DFT results

Q: What does LAK on r2SCAN geometries give for the 24 In atoms in amorphous In-Ga-Zn oxide (In:Ga:Zn = 2:3:1) (defect-free, quenched sample 4) (remark: such values missed their lab check, which had only other elements; a learned potential made the glass)?
A: The mean size of the quadrupole coupling C_Q of ¹¹⁵In (over all) is 217 MHz, the mean size of the quadrupole coupling C_Q of ¹¹⁵In (over the 17 bonded to 5 O) is 220 MHz and the mean size of the quadrupole coupling C_Q of ¹¹⁵In (over the 6 bonded to 6 O) is 193 MHz.

Q: What does LAK on r2SCAN geometries give for the 48 In atoms in amorphous indium-gallium oxide (2:1 In:Ga) (undefected host, quenched structure no. 5) (remark: such values missed their lab check, which had only other elements; a learned potential made the glass)?
A: The mean size of the quadrupole coupling C_Q of ¹¹⁵In (over all) is 190 MHz, the mean size of the quadrupole coupling C_Q of ¹¹⁵In (over the 15 bonded to 5 O) is 181 MHz, the mean size of the quadrupole coupling C_Q of ¹¹⁵In (over the 29 bonded to 6 O) is 194 MHz and the mean size of the quadrupole coupling C_Q of ¹¹⁵In (over the 3 bonded to 7 O) is 154 MHz.

Q: What does LAK on r2SCAN geometries give for the 24 In atoms in amorphous indium-gallium oxide (1:2 In:Ga) (undefected host, quenched structure no. 5) (remark: such values missed their lab check, which had only other elements; a learned potential made the glass)?
A: The mean size of the quadrupole coupling C_Q of ¹¹⁵In (over all) is 220 MHz, the mean size of the quadrupole coupling C_Q of ¹¹⁵In (over the 15 bonded to 5 O) is 219 MHz and the mean size of the quadrupole coupling C_Q of ¹¹⁵In (over the 9 bonded to 6 O) is 223 MHz.

Q: What does LAK on r2SCAN geometries give for the 48 In atoms in amorphous In-Ga-Zn oxide (In:Ga:Zn = 4:1:1) (defect-free, quenched sample 6) (remark: such values missed their lab check, which had only other elements; a learned potential made the glass)?
A: The mean size of the quadrupole coupling C_Q of ¹¹⁵In (over all) is 211 MHz, the mean size of the quadrupole coupling C_Q of ¹¹⁵In (over the 18 bonded to 5 O) is 251 MHz and the mean size of the quadrupole coupling C_Q of ¹¹⁵In (over the 27 bonded to 6 O) is 182 MHz.